FeSr₄SbO₈ in Cmmm, no. 65, As atom occupying an O lattice site (next to 1 Fe), 1 of 16 replaced | GW (G0W0@r2SCAN) (remark: not the ground state) | calculated largest gap near E_F 2.068 eV | calculated E_gap (HOMO-LUMO) 2.068 eV
TiSn2 in Fddd, (010) surface, 9.7 Å film | GAM | calculated E_gap 0.00 eV
Pd₅Mo in Cmmm, no. 65 | PET-MAD-S 1.6 (machine-learned potential) | lowest optical phonon frequency at Γ (imaginary shown as negative) 114.1 cm⁻¹
Sn₅Ge₅Si₂ in Cm, no. 8, neutral Si vacancy (site 2 of 2), 36-atom host supercell, chemical potentials taken from the elemental phases | DFT (PBEsol) (remark: doubtful: it relaxed to a cell whose proportions differ from the given one's by over 8%) | E_f 0.66 eV